3C-SiC (space group F4̄3m), Cr_Si, charge +1, 1 unpaired electron by DFT (r2SCAN) => separation between the chromium atom and each of its 4 nearest carbon atoms 1.90 angstrom, Cr–C bond-stretching force constant (4 nearest C neighbours) 11.4 eV/Å²